crystal, symmetry, functional, remark, result
Ir1 O6 Ru2, #58, r2SCAN meta-GGA, -, highest magnetic moment on any atom 0.59 μ_B; magnetic polarization J 0.00 T; modulus of the electron spin polarization P(E_F) 0.00 %; min(E_non-FM) − E_FM -7.4 meV per magnetic atom
Fe6 Ga2 Nb3 Zr1, #156, r2SCAN meta-GGA, -, highest magnetic moment on any atom 2.41 μ_B; magnetic polarization J 0.01 T; modulus of the electron spin polarization P(E_F) 7 %; min(E_non-FM) − E_FM -29 meV per magnetic atom
Co2 Hf2 N5 Nb1, #166, r2SCAN meta-GGA, -, highest magnetic moment on any atom 1.93 μ_B; magnetic polarization J 0.00 T; modulus of the electron spin polarization P(E_F) 0.00 %; min(E_non-FM) − E_FM -268 meV per magnetic atom
Au1 Sb5 Ti3, #62, r2SCAN+rVV10, the magnetic order is undecided, highest magnetic moment on any atom 0.38 μ_B; magnetic polarization J 0.00 T; modulus of the electron spin polarization P(E_F) 0.00 %; min(E_non-FM) − E_FM -2 meV per magnetic atom
Mg1 Nb2 Ru1 Se6, #31, r2SCAN+rVV10, the magnetic order is undecided, highest magnetic moment on any atom 0.13 μ_B; magnetic polarization J 0.00 T; modulus of the electron spin polarization P(E_F) 1 %; min(E_non-FM) − E_FM 2 meV per magnetic atom
S2 Se6 Ta4 Ti1, #194, r2SCAN+rVV10, the magnetic order is undecided, highest magnetic moment on any atom 0.70 μ_B; magnetic polarization J 0.04 T; modulus of the electron spin polarization P(E_F) 14 %; min(E_non-FM) − E_FM 1.9 meV per magnetic atom
Nb2 S5, #11, r2SCAN+rVV10, -, highest magnetic moment on any atom 0.42 μ_B; magnetic polarization J 0.00 T; modulus of the electron spin polarization P(E_F) 2 %; min(E_non-FM) − E_FM -7 meV per magnetic atom
Mn3 Ni2 O8, #12, r2SCAN meta-GGA, -, highest magnetic moment on any atom 2.47 μ_B; magnetic polarization J 0.46 T; min(E_non-FM) − E_FM -91 meV per magnetic atom
Zr5B4, Immm, r2SCAN meta-GGA, the magnetic order is undecided, highest magnetic moment on any atom 0.15 μ_B; magnetic polarization J 0.06 T; modulus of the electron spin polarization P(E_F) 16 %
Ga1 Li1 Mn2, #123, r2SCAN meta-GGA, -, highest magnetic moment on any atom 3.91 μ_B; magnetic polarization J 0.00 T; modulus of the electron spin polarization P(E_F) 0.00 %; min(E_non-FM) − E_FM -29.1 meV per magnetic atom
spinel CuTi₂S₄, -, r2SCAN meta-GGA, -, highest magnetic moment on any atom 0.31 μ_B; magnetic polarization J 0.07 T; modulus of the electron spin polarization P(E_F) 55 %; min(E_non-FM) − E_FM 7 meV per magnetic atom
Mn3 O6 Sc1, #1, r2SCAN meta-GGA, -, highest magnetic moment on any atom 3.31 μ_B; magnetic polarization J 0.00 T; min(E_non-FM) − E_FM -10 meV per magnetic atom
Cu1 Fe1 Ga2 Te6 Tl2, #115, r2SCAN+rVV10, -, highest magnetic moment on any atom 3.35 μ_B; magnetic polarization J 0.00 T; min(E_non-FM) − E_FM -357 meV per magnetic atom
BiNbSb2Te6, P-1, r2SCAN+rVV10, -, highest magnetic moment on any atom 0.26 μ_B; magnetic polarization J 0.00 T; modulus of the electron spin polarization P(E_F) 0.00 %; min(E_non-FM) − E_FM -5 meV per magnetic atom
Cu2MoO5, I41/a, r2SCAN+U, -, highest magnetic moment on any atom 0.60 μ_B; magnetic polarization J 0.00 T; min(E_non-FM) − E_FM -18 meV per magnetic atom
Cu4Co5Se8, P4/mmm, r2SCAN meta-GGA, the magnetic order is undecided, highest magnetic moment on any atom 1.94 μ_B; magnetic polarization J 0.08 T; modulus of the electron spin polarization P(E_F) 7 %
F7 Fe1 Zr1, #4, r2SCAN+U+rVV10, -, highest magnetic moment on any atom 4.08 μ_B; magnetic polarization J 0.00 T; min(E_non-FM) − E_FM -115 meV per magnetic atom
Fe1 Mg1 Ni1 Se4 Sn1, #63, r2SCAN+rVV10, the magnetic order is undecided, highest magnetic moment on any atom 3.20 μ_B; magnetic polarization J 0.22 T; modulus of the electron spin polarization P(E_F) 30 %
Ga1 Mn8 Ni6 Sb8 Zn1, #216, r2SCAN meta-GGA, -, highest magnetic moment on any atom 4.08 μ_B; magnetic polarization J 0.98 T; modulus of the electron spin polarization P(E_F) 55 %; min(E_non-FM) − E_FM 74 meV per magnetic atom
V3In2Sn5, Amm2, r2SCAN meta-GGA, -, highest magnetic moment on any atom 1.70 μ_B; magnetic polarization J 0.00 T; modulus of the electron spin polarization P(E_F) 3 %
Mg1 Ni1 O4 Zr1, #91, r2SCAN+U, -, highest magnetic moment on any atom 1.69 μ_B; magnetic polarization J 0.00 T; min(E_non-FM) − E_FM -2 meV per magnetic atom
Pt1 S4 Sc2, #166, r2SCAN+rVV10, the magnetic order is undecided, highest magnetic moment on any atom 0.89 μ_B; magnetic polarization J 0.16 T; modulus of the electron spin polarization P(E_F) 46 %
Fe7 H8 O18 Si3, #1, r2SCAN+U+rVV10, the magnetic order is undecided, highest magnetic moment on any atom 4.01 μ_B; magnetic polarization J 0.64 T; min(E_non-FM) − E_FM -26 meV per magnetic atom
Ba2 Bi1 La1 Ni2 O12 Ru2, #148, r2SCAN meta-GGA, -, highest magnetic moment on any atom 1.69 μ_B; magnetic polarization J 0.28 T; min(E_non-FM) − E_FM -37 meV per magnetic atom